Calculated properties

compound & space group & case & functional & remark & result & measured \\
\hline
MnFe3N4 & I-42m & - & r²SCAN & - & cell volume per atom 11 Å³/atom & - \\
NbS3 & P2_1/m & - & r²SCAN+rVV10 & - & crystal density 4.21 g/cm^3; E_compound − E_competing phases 53 meV atom⁻¹; atomization energy per atom 4.92 eV/atom; density of states at the Fermi energy 0.33 per eV per atom & NbS3 (distorted ZrSe3 type, P-1): density 4.143 g/cm³ \\
Sr3Ca6SiSb2N2 & P-3m1 & - & r²SCAN+rVV10 & - & net magnetization 0.0 μB per atom & - \\
TiVZn6 & Fm-3m & (311) surface & r²SCAN & - & γ_surf 1.7 J/m² & - \\
Sn2ZrSe6 & C2/c & - & r²SCAN+rVV10 & - & cell volume per atom 28 Å³/atom & - \\
Zn2NI & Pnma & - & vdW-DF-cx & - & crystal density 5.79 g/cm^3; E_compound − E_competing phases -52 meV atom⁻¹ & - \\
As2O3 & P321 & - & evGW0 from r²SCAN & - & minimum direct band gap (evGW0) 6.22 eV & As2O3 (monoclinic, P21/c): band gap 4.0 eV \\
PdF2 & P21/c & no spin & r²SCAN & - & formation energy -1.4 eV/atom & PdF2 (phase not stated): formation enthalpy -468.6 kJ/mol, or -1.619 eV/atom (298.15 K) \\
RuFeY5 & Cc & - & r²SCAN & - & computed bandgap 0.0 eV & - \\
ilmenite CdSnO3 & R-3 & - & AFQMC on cohesion (against r²SCAN) & - & change in cohesive energy on going from DFT to auxiliary-field QMC 0.02 eV/atom & - \\
ZrPd2CoO6 & P1 & - & r²SCAN & - & largest atomic magnetic moment 2.51 μB; saturation magnetisation μ_0M_s 0.00 T; energy change from FM to the most stable non-FM ordering -15 meV per magnetic atom & - \\
Al5Ni6Zr2 & Pm-3 & - & r²SCAN & - & cell volume per atom 13 Å³/atom & - \\
rocksalt ThN & - & - & LDA & - & shear elastic modulus 93 GPa; modulus of elasticity 241 GPa & - \\
Au2Mn3Th & P6/mmm & - & r²SCAN & - & crystal density 11.23 g/cm^3; E_compound − E_competing phases 26 meV atom⁻¹; atomization energy per atom 4.12 eV/atom; density of states at the Fermi energy 0.51 per eV per atom & - \\
LaP2O6F & P-1 & - & r²SCAN+rVV10 & - & crystal density 3.83 g/cm^3; atomization energy per atom 5.92 eV/atom & - \\
W2TiO7 & Imm2 & - & r²SCAN+U+rVV10 & - & crystal density 6.86 g/cm^3; E_compound − E_competing phases 69 meV atom⁻¹; density of states at the Fermi energy 0.12 per eV per atom & - \\
Co2FeHf3N & Fd-3m & - & a learned potential & - & energy above this phase of the lowest-lying other polymorph found by crystal structure prediction (both optimised with a machine-learned force field) 138 meV atom⁻¹ & - \\
AlGaO3 & R-3 & - & derived from r²SCAN and from AFQMC on cohesion (with the RPA's size correction) & - & cohesive energy per unit volume (AFQMC) 0.629 eV/Å³ & - \\
AuPdGd2Se5 & P-1 & - & r²SCAN+rVV10 & - & formation energy -1.3 eV/atom & - \\
YCo2NiZn2 & Cmmm & - & r²SCAN & - & computed bandgap 0.0 eV & - \\
TiTa2FeCoGeC3 & P4mm & - & PBEsol & - & largest atomic magnetic moment 1.13 μB; saturation magnetisation μ_0M_s 0.00 T; absolute DOS spin polarization at EF 0.00 %; energy change from FM to the most stable non-FM ordering -10 meV per magnetic atom & - \\
Rh3Fe2Si & P4/nmm & - & r²SCAN & - & net magnetization 1.4 μB per atom & - \\
In2Sn2S5 & C2/m & - & r²SCAN+rVV10 & - & crystal density 5.13 g/cm^3; E_compound − E_competing phases 90 meV atom⁻¹; atomization energy per atom 3.64 eV/atom; density of states at the Fermi energy 0.20 per eV per atom & - \\
V2Sn & I4/mmm & - & r²SCAN & - & largest atomic magnetic moment 1.61 μB; saturation magnetisation μ_0M_s 0.00 T; absolute DOS spin polarization at EF 0.00 % & - \\
P2S5 & C2 & - & TASK & - & computed bandgap 2.8 eV & - \\
WPtSe4 & P312 & - & r²SCAN+rVV10 & - & net magnetization 0.0 μB per atom & - \\
Pr5GdO8 & P3m1 & - & HSE06 & 4f levels left out & computed bandgap 1.2 eV & - \\
Y2C3Sb & Pc & - & r²SCAN+rVV10 & - & formation energy -0.6 eV/atom & - \\
Hf6V2Ge & I4/mcm & - & r²SCAN & - & cell volume per atom 20 Å³/atom & - \\
B20 GaPt & - & - & r²SCAN & - & shear elastic modulus 62 GPa; modulus of elasticity 169 GPa & - \\
ZnCuMn2 & P4mm & (001) face & r²SCAN & - & γ_surf 1.7 J/m² & - \\
CsKSe & Pnma & - & HSE06 & - & computed bandgap 3.1 eV & - \\